Calculated properties

WF6 adsorbed on TiN(111) terminated by a complete O layer on the sites of the next N layer, molecular adsorption, coverage 1.08 nm⁻² by rev-vdW-DF2 (remark: not checked against measurements; an idealized termination) => adsorption energy (negative if bound) -0.24 eV
native tungsten oxide, modeled as amorphous WO3 with 4.1 OH groups per nm², relative to amorphous SiO2 with 4.1 OH groups per nm², initial uptake of (benzene)(1,3-cyclohexadiene)ruthenium with no inhibitor, precursor partial pressure 10 Pa by transition-state theory on r2SCAN+rVV10 (no better than guessing on published processes) (remark: this method missed its lab check on sticking probabilities; first steps on ideal surfaces, not a film's selectivity; one patch of a glass that a learned potential made; the limits are for a further step that takes 1 s or no time; the slab has a lower form; this approach missed its lab check on selectivity; uptake on SiO2 may be too low; uptake on oxidised W may be too low) => lower limit of log10 of the uptake rate on oxidised W over that on SiO2 (150 °C) -4.8, lower limit of log10 of the uptake rate on oxidised W over that on SiO2 (250 °C) -6.6, lower limit of log10 of the uptake rate on oxidised W over that on SiO2 (350 °C) -7.8, upper limit of log10 of the uptake rate on oxidised W over that on SiO2 (150 °C) 4.2, upper limit of log10 of the uptake rate on oxidised W over that on SiO2 (250 °C) 7.1, upper limit of log10 of the uptake rate on oxidised W over that on SiO2 (350 °C) 8.7
N_O in low-density a-InGaZnO4 (5.53 g/cm³), on O site, pre-defect bond distances 1.88 Å to Ga and 1.96/2.03/2.12 Å to Zn, E_C − E_F = 0, w.r.t. ½N2 and ½O2 by DFT-HSE06 (remark: a learned potential made the glass; not checked against measurements, and a related check on crystals missed; one site in one model; includes a lasting rearrangement of the glass) => formation energy (charge +1) 4.93 eV
α-cristobalite SiO2(101) with 4.9 single Si-OH groups per nm², reaction Zr-O-H* + HfCl4 → Zr-O-HfCl3* + HCl (next cycle's ligand exchange; following O-H* + ZrCl4 → O-ZrCl3* + HCl and then O-ZrCl3* + H2O → O-ZrCl2(OH)* + HCl and then O-ZrCl2(OH)* + H2O → O-ZrCl(OH)2* + HCl and then O-ZrCl(OH)2* + H2O → O-Zr(OH)3* + HCl; the grafted Zr is bonded to one O and one OH of the surface), surface cell area 1.63 nm² by r2SCAN+rVV10 => length of the new Hf-O bond in the product 2.11 Å
wurtzite CoO(0001) with 5.7 bridging OH per nm² (a model of native cobalt oxide), reaction HfCl4 → HfCl3* + Cl* at a full inhibitor layer of aniline (bound by aniline + OH* → C6H6N* + H2O; 3.6 per nm²), less one molecule per cell,, 1.40 nm² surface unit cell by r2SCAN+rVV10 (remark: not checked against measurements) => transition-state energy (relative to the separated reactants) -2.46 eV, activation barrier (from the adsorbed state) 0.29 eV, shift of the transition-state energy by the inhibitor (inhibited less uninhibited surface, each at its best site) 0.31 eV, reaction energy (from the separated reactants to the adsorbed products) -2.54 eV
Si(OH)(NH2)(SiH3)2 + H2O → Si(OH)2(NH2)(SiH3) + SiH4 (in water), in pure water, 1 M undissociated molecules, continuum solvation only by r2SCAN-D4/SMD//B3LYP-D4 (remark: checked against only a few measurements) => Gibbs energy of reaction at 25 °C -116.6 kJ/mol
Si0.5Ge0.5(100), with OH on each dimer's Si and H on its Ge, on alternate sides of the row, aniline adsorbed, 1.22 nm² cell by rev-vdW-DF2//r2SCAN+rVV10 (remark: not checked against measurements; one random arrangement of the alloy) => molecular adsorption energy (negative if bound) -0.72 eV
unsupported (101) nanosheet comprising 8 cationic layers of orthorhombic Pca21-HfO2, polar c axis, 1 O replaced by 2 Cl apiece on each surface per 36 Å² cell, faces labeled by the as-cut polarization by r2SCAN+rVV10 (remark: not checked against measurements; the film left that phase as it relaxed, and what it became depends on the search) => change from the bulk in the spacing between cation layers 7 and 8 (counted from the polarization's positive face) -16.7 %